We ran ωB97X-D3(BJ) on the gas-phase protolysis SiHI2OH + H2O → SiI2(OH)2 + H2 and found that its ΔS‡(298 K, 1 bar) relative to separated reactants on the singlet surface is -156.5 J/(mol K) and its change in zero-point energy on going from the free reactants to the singlet transition state is 0.7 kJ mol⁻¹. We ran ωB97X-D3(BJ) (ωB97X-V for some structures) on the gas-phase protolysis ReCl5 + (CH3)3CNH2 → Re((CH3)3CNH)Cl4 + HCl and found that its ΔS‡(298 K, 1 bar) from separated reactants on the triplet surface is -176.8 J/(mol K) and its ZPE(TS) − ZPE(separated reactants) for the triplet channel is -11.8 kJ mol⁻¹. We ran ωB97X-D3(BJ) on Al(CH3)2Cl + SiH(CH3)3 → AlH(CH3)Cl + Si(CH3)4 (gas-phase ligand exchange) and found that its ΔS‡(298 K, 1 bar) relative to separated reactants on the singlet surface is -187.8 J/(mol K) and its change in zero-point energy on going from the free reactants to the singlet transition state is 9.4 kJ mol⁻¹. When the gas-phase protolysis ScCp2Cl + HI → ScCpClI + CpH is calculated with ωB97X-D3(BJ), the ΔS‡(298 K, 1 bar) relative to separated reactants on the singlet surface is -163.4 J/(mol K) and the change in zero-point energy on going from the free reactants to the singlet transition state is 0.8 kJ mol⁻¹. When the gas-phase ligand exchange TaH3Cl2 + SiH4 → TaH4Cl + SiH3Cl is calculated with ωB97X-D3(BJ), the ΔS‡(298 K, 1 bar) relative to separated reactants on the singlet surface is -160.5 J/(mol K) and the change in zero-point energy on going from the free reactants to the singlet transition state is 14.5 kJ mol⁻¹. When the gas-phase reaction TaCl5 + HBr → TaBrCl4 + HCl is calculated with ωB97X-D3(BJ), the ΔS‡(298 K, 1 bar) relative to separated reactants on the singlet surface is -143.2 J/(mol K) and the change in zero-point energy on going from the free reactants to the singlet transition state is -2.7 kJ mol⁻¹. We ran ωB97X-D3(BJ) on the gas-phase protolysis VOCl3 + H2O2 → VO(OOH)Cl2 + HCl and found that its ΔS‡(298 K, 1 bar) relative to separated reactants on the singlet surface is -166.0 J/(mol K) and its change in zero-point energy on going from the free reactants to the singlet transition state is -7.9 kJ mol⁻¹. When the vapor-phase conversion of Al(CH3)2Cl to Al(CH3N(CH3)NH)(CH3)Cl by protonolysis with (CH3)2NNH2 (byproduct CH4) is calculated with ωB97X-D3(BJ), the ΔS‡(298 K, 1 bar) relative to separated reactants on the singlet surface is -187.3 J/(mol K) and the change in zero-point energy on going from the free reactants to the singlet transition state is -4.9 kJ mol⁻¹. When gas-phase CH3OH oxidative addition at (acac)Ir(COD) forming (acac)IrH(CH3O)(COD) (acac: acetylacetonate, cod: 1,5-cyclooctadiene) is calculated with ωB97X-D3(BJ), the ΔS‡(298 K, 1 bar) relative to separated reactants on the singlet surface is -171.8 J/(mol K) and the change in zero-point energy on going from the free reactants to the singlet transition state is -4.7 kJ mol⁻¹. We ran ωB97X-D3(BJ) on the gas-phase oxygen transfer Co(CH2CHCH2)(CO)2 + N2O → CoO(CH2CHCH2)(CO)2 + N2 and found that its ΔS‡(298 K, 1 bar) from separated reactants on the triplet surface is -128.0 J/(mol K) and its ZPE(TS) − ZPE(separated reactants) for the triplet channel is -9.2 kJ mol⁻¹. When the gas-phase reaction SiF3N(CH3)2 → CH3NCH2 + SiHF3 is calculated with PBE0-D3(BJ) (remark: the same calculation in ωB97M-V missed its lab check on main-group barriers), the single-step activation entropy at 298 K and 1 bar is 6 J/(mol K). When the reaction CpNi(NO)(g) + CH3OH(g) → Ni(CH3O)(NO)(g) + C5H6(g) is calculated with ωB97X-D3(BJ) (remark: spin-contaminated), the ΔS‡(298 K, 1 bar) relative to separated reactants on the singlet surface is -135.2 J/(mol K) and the change in zero-point energy on going from the free reactants to the singlet transition state is -11.7 kJ mol⁻¹. When the gas-phase silylation SiH3N(CH3)2 + Si2Cl6 → SiH3SiCl3 + SiCl3N(CH3)2 is calculated with ωB97X-D3(BJ), the ΔS‡(298 K, 1 bar) relative to separated reactants on the singlet surface is -214.5 J/(mol K) and the change in zero-point energy on going from the free reactants to the singlet transition state is 10.2 kJ mol⁻¹. When NbH2Cl3 + SiH4 → NbH3Cl2 + SiH3Cl (gas-phase ligand exchange) is calculated with ωB97X-D3(BJ), the ΔS‡(298 K, 1 bar) relative to separated reactants on the singlet surface is -157.1 J/(mol K) and the change in zero-point energy on going from the free reactants to the singlet transition state is 10.3 kJ mol⁻¹. We ran ωB97X-D3(BJ) on the gas-phase ligand exchange RhCl3 + SiH(CH3)3 → RhHCl2 + SiCl(CH3)3 (remark: a ground state's spin is unsure) and found that its ΔS‡(298 K, 1 bar) relative to separated reactants on the singlet surface is -186.7 J/(mol K) and its change in zero-point energy on going from the free reactants to the singlet transition state is 4.1 kJ mol⁻¹. When Ti(CH3)Cl3 + SiCl3 → Ti(CH3)Cl2 + SiCl4 (abstraction, gas phase) is calculated with ωB97X-D3(BJ), the activation entropy at 298 K and 1 bar relative to the separated reactants on the doublet surface is -181.6 J/(mol K) and the zero-point energy of the doublet transition state relative to the separated reactants is 2.8 kJ mol⁻¹. We ran ωB97X-D3(BJ) on BBr3 + GeH3 → BBr2 + GeH3Br (abstraction, gas phase) and found that its activation entropy at 298 K and 1 bar relative to the separated reactants on the doublet surface is -146.0 J/(mol K) and its zero-point energy of the doublet transition state relative to the separated reactants is 7.0 kJ mol⁻¹. When the gas-phase oxidative addition Ir(CH2CHCH2)(CO)2 + CH4 → IrH(CH2CHCH2)(CH3)(CO)2 is calculated with ωB97X-D3(BJ), the ΔS‡(298 K, 1 bar) relative to separated reactants on the singlet surface is -139.4 J/(mol K) and the change in zero-point energy on going from the free reactants to the singlet transition state is -1.1 kJ mol⁻¹. We ran ωB97X-D3(BJ) on the gas-phase protolysis Pt(CH3)(cod)(OH) + H2O → Pt(cod)(OH)2 + CH4 (cod: 1,5-cyclooctadiene) and found that its ΔS‡(298 K, 1 bar) relative to separated reactants on the singlet surface is -159.6 J/(mol K) and its change in zero-point energy on going from the free reactants to the singlet transition state is -4.0 kJ mol⁻¹. We ran ωB97X-D3(BJ) on the vapor-phase conversion of AlH(CH3)2 to Al(CH3CH(CH3)O)(CH3)2 by protonolysis with CH3CH(CH3)OH (byproduct H2) and found that its ΔS‡(298 K, 1 bar) relative to separated reactants on the singlet surface is -182.0 J/(mol K) and its change in zero-point energy on going from the free reactants to the singlet transition state is -2.0 kJ mol⁻¹. When the gas-phase protolysis AlF2I + HI → AlFI2 + HF is calculated with ωB97X-D3(BJ), the ΔS‡(298 K, 1 bar) relative to separated reactants on the singlet surface is -140.9 J/(mol K) and the change in zero-point energy on going from the free reactants to the singlet transition state is 0.1 kJ mol⁻¹. We ran ωB97X-D3(BJ) on SiCl(CH3)3 + GeH4 → SiHCl(CH3)2 + GeH3CH3 (gas-phase ligand exchange) and found that its ΔS‡(298 K, 1 bar) relative to separated reactants on the singlet surface is -152.6 J/(mol K) and its change in zero-point energy on going from the free reactants to the singlet transition state is 9.7 kJ mol⁻¹. We ran ωB97X-D3(BJ) on the reaction ScCl3(g) + Si2Cl6(g) → Sc(SiCl3)Cl2(g) + SiCl4(g) and found that its ΔS‡(298 K, 1 bar) relative to separated reactants on the singlet surface is -190.4 J/(mol K) and its change in zero-point energy on going from the free reactants to the singlet transition state is 3.0 kJ mol⁻¹. We ran ωB97X-D3(BJ) on the gas-phase oxidative addition MoBr4 + H2O → MoH(OH)Br4 and found that its ΔS‡(298 K, 1 bar) relative to separated reactants on the singlet surface is -148.7 J/(mol K) and its change in zero-point energy on going from the free reactants to the singlet transition state is 0.1 kJ mol⁻¹.